DFT results

- SnW4S3Se7 (P3m1), on the lattice of SnPt4S3Se7: r2SCAN+rVV10 (remark: without LO-TO splitting) top optical phonon 301 cm⁻¹
- CdPdPt (#12): PET-OMat-S (machine-learned potential) shear modulus (Hill average) 43.68 GPa, Young's modulus (Hill average) 119.2 GPa, Poisson's ratio (Hill average) 0.364, longitudinal speed of sound in a polycrystal 3.872 km/s, transverse speed of sound in a polycrystal 1.791 km/s, elastic Debye temperature 234.4 K